Simulation summary

GaN (gallium(III) nitride), pair made of a substitutional B impurity at the Ga site and a substitutional Be impurity at the Ga site, charge 0, spin 1/2, about Cs symmetry, nucleus: Ga with 4 N at 1.92 to 2.01 Å, 2.01 Å from the atom with the most spin, mean of 2 alike / DD-PBE0 on HSE06 geometries / ⁶⁹Ga quadrupolar coupling constant C_Q: 19.8 MHz / local spin population from Voronoi analysis: -0.006 electrons
elementary step CHCCHCCF2* → CCCHCCF2* + H* on the Al/Cu-terminated θ-CuAl2(101) surface / rev-vdW-DF2 (remark: the surface itself rearranges) / d_TS(C-H), breaking bond: 1.70 Å / magnitude of the TS imaginary frequency with the slab atoms held fixed: 695 cm^-1 / net Bader charge on the adsorbate in the activated complex: -2.86 e / ΔZPE‡ (forward): -0.16 eV
Cl at the (11-24)[1-100] symmetric tilt grain boundary in hcp Ru, taking the place of ruthenium atoms, 3.1 solute atoms per square nanometre / r2SCAN + Landauer transport (remark: this method missed its lab check on pure metals' clean boundaries; may not be converged) / excess specific resistance relative to the clean boundary: 0.136 fΩ m² / area-specific resistance: 0.879 fΩ m² / 1 − T̄ (T̄ = mean electron transmission probability): 60.7 % / specific Landauer conductance (per unit area): 0.6914 ×10¹⁵ S/m²
GaSb (gallium(III) antimonide), antisite Ga on the Sb sublattice, lowest-energy configuration for each charge state / HSE06 (remark: not checked against measurements) / relaxation volume in charge state -1 with the Fermi level at the valence band maximum: -7.8 Å^3 / trace of the relaxation volume tensor for q = -1, E_F at the CBM: -32.3 Å^3 / ∂E^f/∂ε_biax, (001) plane, tensile ε > 0, q = -1, E_F = VBM: 30 meV/% / lowest slope of formation energy vs. tensile strain among defect orientations, uniaxial stress along [110], charge -1, Fermi level at the valence band maximum: -5 meV/% / max ∂E_form/∂ε for [110] uniaxial stress, tension positive, maximum taken over orientations, charge state q = -1, ε_F = VBM: 34 meV/%
Co (cobalt metal) (P63/mmc, #194), free-standing (0001) slab, 0.79 nm thick,, 4 atomic planes, ordered array of 9.6 O adatoms per nm² on the upper surface, at 300 K, current flow in the [1-100] direction / PBEsol (remark: not checked against measurements) / width-normalised ballistic conductance for a chemical potential shift of -0.2 eV: 9.96 G₀/nm / width-normalised ballistic conductance for a chemical potential shift of -0.1 eV: 9.86 G₀/nm / width-normalised ballistic conductance for a chemical potential shift of +0.1 eV: 10.4 G₀/nm / width-normalised ballistic conductance for a chemical potential shift of +0.2 eV: 10.7 G₀/nm
c-boron nitride, substitutional Zn impurity at the B site, q = +1, 2 unpaired spins / HSE06 (partly with r2SCAN force constants) + T-matrix (remark: not checked against measurements; the defect's scattering is probably a little low; a charged defect's resonance can depend on the cell's size; leaves out scattering by the defect's spin or reorientation; rough, as its spin state depends on the k-points) / lowest resonance frequency in phonon scattering from the phase shifts, including broad resonances: 6.3 THz
amorphous In-Zn oxide (In:Zn = 1:5), O atom (neighbours Zn at 1.90 Å (which has 4 O), Zn at 1.92 Å (4 O), Zn at 2.00 Å (3 O), Zn at 2.00 Å (4 O); 2.61 Å from the defect) at an O vacancy (charge 0; the missing O was bonded to 4 Zn; nearest metals Zn at 1.6 Å, Zn at 1.7 Å, Zn at 1.8 Å, Zn at 2.5 Å and In at 3.0 Å), 1 eV broadening, energy scale calibrated to ZnO's measured peak / r2SCAN with a full core hole (remark: such values missed their lab check; a learned potential made the glass; it may ionize in a larger cell) / X-ray absorption onset E_onset at the O K edge (0.25 Mb criterion): 532.06 eV / spectral centroid E_c of the oxygen K-edge absorption in the range 528 to 548 eV: 538.72 eV / O K-edge XANES peak energy (peak 1 of 3): 533.8 eV / energy of the 2nd of 3 peaks in the O K-edge XANES: 538.2 eV / position of the 3rd of 3 oxygen K-edge X-ray absorption peaks: 545.7 eV
β-ZrF4 (100) surface, ligand transfer F* + Al(CH3)2(OCH3) → OCH3* + AlF(CH3)2, which hands OCH3 to a top Zr atom (originally bonded to 6 F), in-plane supercell area: 1.54 nm2 / r2SCAN+rVV10 (remark: not checked against measurements) / ΔE of the deepest bound state found vs. the separated reactants: -2.76 eV / reaction energy from the most stable bound state found to the separated products: 2.11 eV
amorphous HfO2 slab bearing 6.7 OH per square nanometer of surface, band of the symmetric Hf-O stretch of OH bonded to two Hf (2 modes per cell) at the reacting site after the step O-H* + HfCl4 → O-HfCl3* + HCl, slab model with a cell area of 1.2 nm² / rev-vdW-DF2 (remark: not checked against measurements; one small patch, and a learned potential made the glass; the product may have lower forms; less sure, as it couples to atoms that were held) / infrared intensity per cell for polarization perpendicular to the surface: 2.7 km/mol
an O vacancy with added NH near the interface of amorphous HfO2 on amorphous In2O3, 1.3 Å into the amorphous In2O3 from interface 1 / HISS (remark: one site in one model; the glass itself may hold the carrier; the passivant doesn't stay bonded at the defect; the defect moves or rebonds away from this site; includes a wider rearrangement of the stack; an unsure charge correction; its depth differs with its charge; the same calculation in HSE06 missed its lab check) / (+6/+5) charge transition level above the VBM of amorphous In2O3: 2.12 eV
hawleyite (cadmium(II) sulfide), substitutional Pt impurity at the Cd site / r²SCAN / QTAIM charge of the Pt atom with the defect in the 0 charge state: 0.33 e / QTAIM charge of the Pt atom with the defect in the -1 charge state: 0.08 e
an extra Rh atom in amorphous MgSiO3, mean over cells' lowest sites / r2SCAN+rVV10 on r2SCAN geometries (remark: not checked against measurements; a learned potential made the glass) / ε(+3/+2) − E_v: 0.89 eV / ε(+2/+1) − E_v: 1.06 eV / ε(+1/0) − E_v: 2.74 eV / ε(0/-1) − E_v: 2.83 eV
the reaction SiH4* → SiH3* + H* on Si-terminated TaSi2(10-12) precovered with 19.6 F per nm², 1.53 nm² cell / rev-vdW-DF2 (remark: this method missed its lab check on clean surfaces' barriers; the layer has a lower arrangement that the search missed; the surface itself rearranges; may include a further rebuilding of the surface; only an estimate, as no saddle converged; a reactant or product has no intact minimum) / apparent activation energy relative to the gas-phase reactant: 2.22 eV
Ce-doped polar orthorhombic ZrO2 (Pca2₁) with Ce on 12.5% of cation sites, (001) layer under equibiaxial strain of +2%, one Zr28Ce4O64 special quasi-random cell, domain-wall-free polarization reversal through the tetragonal phase / r2SCAN+rVV10 (remark: not checked against measurements) / energy of the polarization-reversed state with respect to the starting state, for a fixed dopant arrangement: 2.3 meV per formula unit / half of the polarisation reversal 2P_s along the c-axis: 40.3 μC/cm²
the gas-phase protolysis IrF5I + HI → IrF4I2 + HF / CCSD(T)//ωB97X-D3(BJ) (remark: the same calculation in ωB97M-V missed its lab check on transition metals' reaction enthalpies; a species has a lower, rearranged form; strong spin-orbit coupling is left out) / ΔH of reaction at 298 K: -101.1 kJ mol⁻¹
TaN (tantalum mononitride) (P-62m, #189), Fe diffusing by the vacancy mechanism, Ta-site substitutional–vacancy pair, vacancy also on the Ta site / optB86b-vdW on r2SCAN geometries (remark: not checked against measurements; activation energies built on it missed their lab check) / diffusion barrier along [001]: 3.53 eV / upper-bound migration barrier for diffusion in the (001) plane: 4.28 eV / upper-bound activation energy for migration in three dimensions: 4.39 eV / highest transition-state energy among the impurity hops, referenced to the ground-state impurity–vacancy complex: 2.60 eV
OH-covered bixbyite Y2O3(111), bridging OH site density 3.1 per nm², reaction O-H* + AlMe3 → O-AlMe2* + CH4 (first ligand exchange), 1.94 nm² simulation cell / HSE06-D3(BJ)//r2SCAN+rVV10 (remark: r2SCAN+rVV10 missed its lab check on barriers; a lower path may exist) / transition-state energy relative to the adsorbed state: 1.51 eV / apparent barrier referenced to separated reactants: -1.42 eV / barrier for the back reaction of the adsorbed products: 0.88 eV
diamond (Fd-3m) with Ga on 1.56% of the C sites (2.8×10²¹ cm⁻³), periodic array of neutral dopants, at the undoped r2SCAN lattice, no spin-orbit coupling / r²SCAN (remark: not checked against measurements; its carriers are neither clearly free nor bound) / ΔE_C on doping, lowest sublevel of the split edge: 0.060 eV / unfolded spectral weight of the lowest component of the split conduction band minimum: 52 % / shift with doping of the next-to-lowest level of the split conduction band minimum (CBM): 0.112 eV / spectral weight of the second-lowest sublevel of the split CBM: 41 %
a free-standing (101) film of 8 cation layers cut from polar orthorhombic (Pca21) Hf0.5Zr0.5O2, polar axis c, Hf and Zr in alternate planes, with 3 NH3 taken up on each face per 37 Å² cell / r2SCAN+rVV10 (remark: not checked against measurements; it may have no barrier to the lower form; only metastable) / average bond length of NH2 coordinated to 1 cation on the positively polarized surface: 2.13 Å / mean q_Bader of NH2 bound to 1 cation (P+ surface): -0.65 e / mean Bader charge of NH3 bound to no cations (at the polarization's positive face): 0.01 e / average bond length of NH3 coordinated to 1 cation on the positively polarized surface: 2.39 Å / mean q_Bader of NH3 bound to 1 cation (P+ surface): 0.04 e / average bond length d_avg of O coordinated to 3 metal atoms at the surface with positive polarization charge: 2.12 Å
V_O near the SiO2/polar-face 4H-SiC interface (model 3), 0.6 Å into the amorphous SiO2 from interface 2, the C face, (000-1), of 4H-SiC against SiO2, total charge +1, reaction: among the atoms of Si-H-C, a step that breaks C-H and Si-H and forms C-Si and O-H / HISS (remark: one path at one site in one model; the reactants have a lower arrangement; the products have a lower arrangement; not checked against measurements) / reaction energy: -0.42 eV
hexagonal La2O3 (P-3m1), Ge on La's site next to Zr on La's site, in its lowest form at each charge / DD-r2SCAN (remark: not checked against measurements) / minimum principal component of the elastic dipole tensor, charge state +2, Fermi level at the valence band maximum (positive for expansion): -20.7 eV / middle eigenvalue of the elastic dipole tensor, charge state +2, E_F at the valence band maximum (positive for lattice expansion): -16.9 eV / largest principal value of the elastic dipole tensor in charge state +2 with the Fermi level at the VBM (positive for lattice expansion): 3.7 eV
initially bare ZrN(100), after adsorbing 7.2 Cl per nm², removal of one surface atom as ZrCl(g), 0.84 nm² cell / rev-vdW-DF2//r2SCAN+rVV10 (remark: not checked against measurements; an upper bound) / energy of removal at the most favourable site found, using surface ligands where any are needed: 8.28 eV
CH3CH(CH3)OH(ads) → CH3CH(CH2)OH(ads) + H(ads) on Me-amd-precovered (2.5 nm⁻²) Rh(111), 1.57 nm² cell, Me-amd: N,N'-dimethylacetamidinate / optB88-vdW//rev-vdW-DF2 (remark: the same calculation in rev-vdW-DF2 missed its lab check on clean surfaces' barriers) / transition-state energy relative to the adsorbed reactant: 0.91 eV
C (carbon) (Fd-3m, #227), substitutional W atom, q = 0, S = 1, ~T_d / r2SCAN on HSE06 geometries / total spin-up minus spin-down population of the C atoms: 0.69 electrons / total spin-up minus spin-down population of the W atoms: 1.31 electrons